DFT results

Q: What does RPBE//r2SCAN+rVV10 give for the reaction Zn-O-H* + SiH(NMe2)3 → Zn-O-SiH(NMe2)2* + HNMe2 (next cycle's ligand exchange; following O-H* + ZnMe2 → O-ZnMe* + CH4 and then O-ZnMe* + H2O → O-Zn(OH)* + CH4; the grafted Zn is bonded to one O and one OH of the surface) on α-cristobalite SiO2(101) with a single-silanol density of 4.9 nm⁻² (slab area 1.63 nm² per cell) (remark: r2SCAN+rVV10 missed its lab check on barriers; a higher saddle may lie on the way; the barrier may be largely the molecule's release from another site; the by-product is still bonded; the reference surface relaxed to a lower form)?
A: The activation barrier for the reverse reaction, starting from the adsorbed products is 0.01 eV.